AlScMnS2Se2 [P1, no. 1] by PBEsol (remark: doubtful) => mean electron mass 1.32 electron masses
Sr3Zn3Bi2AsH3 [R3] by PBEsol => mean electron mass 0.07 electron masses
CsNa2BN2 [I4/mmm] by TASK => mean electron mass 0.60 electron masses
Al2In3P4Sb [Imm2, no. 44] by HLE16 => mean electron mass 0.13 electron masses